compound	space group	method	result
RbAgF$_5$ (rubidium silver fluoride)	P2$_1$	r²SCAN+rVV10	magnetic moment 0.00 Bohr magnetons per atom
TmMn$_6$GaGe$_5$ (thulium manganese gallium germanide)	I$\bar{4}$m2	r2SCAN meta-GGA	E$_{form}$ -0.23 eV atom⁻¹
La$_2$NiCoO$_6$ (lanthanum nickel cobalt oxide)	R$\bar{3}$	r2SCAN meta-GGA	magnetic moment 0.30 Bohr magnetons per atom
Na4CuO2I2	Ibam	the learned potential PET-MAD, at its own relaxed structure and not DFT's	V$_0$ (MLIP-relaxed structure) 23.78 Å³ per atom; MLIP formation energy (MLIP-relaxed structures) -1.269 eV atom⁻¹; formation energy with respect to competing phases, with relaxations and energies from the same ML interatomic potential 84 meV/atom
K$_2$CrS$_2$ (potassium chromium sulfide)	Ibam	r²SCAN+rVV10	atomic volume 26.1 Å³ per atom
NbVTcGa intermetallic	F$\bar{4}$3m	r2SCAN meta-GGA	magnetic moment 0.50 Bohr magnetons per atom
LiTlO2	I41/amd	the RPA on the volume (on PBEsol's orbitals)	V$_0$ (RPA) 11.93 Å³ per atom
Sc$_2$PtBe intermetallic	Fm$\bar{3}$m	r2SCAN meta-GGA	magnetic moment 0.00 Bohr magnetons per atom
Sc$_4$OsC$_5$ (scandium osmium carbide)	Pmmm	r2SCAN meta-GGA	atomic volume 12.2 Å³ per atom
SrFe$_3$O$_4$ (strontium iron oxide)	Pm$\bar{3}$n	r²SCAN+U	calculated E$_g$ (direct) 2.27 eV
Sc$_2$PdIn intermetallic	Fm$\bar{3}$m	DFT (PBE)	ρ$_{calc}$ 6.30 g cm⁻³; E$_{hull}$ (compound itself excluded from the hull) 77 meV/atom; cohesive energy (E$_{coh}$) 4.18 eV atom⁻¹; DOS(E$_F$) 0.76 per eV per atom
Ba$_2$BiO$_3$I	P2/m	HSE06 hybrid DFT	calculated E$_g$ (direct) 3.87 eV
LiCu$_3$S$_2$ (lithium copper sulfide)	P1	r2SCAN meta-GGA	magnetic moment 0.00 Bohr magnetons per atom
TiBeSi (titanium beryllium silicide)	P6$_3$/mmc	DFT (PBE)	ρ$_{calc}$ 3.71 g cm⁻³; E$_{hull}$ (compound itself excluded from the hull) -7 meV/atom; cohesive energy (E$_{coh}$) 5.06 eV atom⁻¹; DOS(E$_F$) 0.26 per eV per atom
AgCd$_3$SeI$_5$	Cm	HSE06 hybrid DFT	calculated E$_g$ (direct) 2.36 eV; ρ$_{calc}$ 4.66 g cm⁻³; E$_{hull}$ (compound itself excluded from the hull) 16 meV/atom
rutile FeF2	P42/mnm	DFT (PBE)	calculated VBM–CBM gap 0.42 eV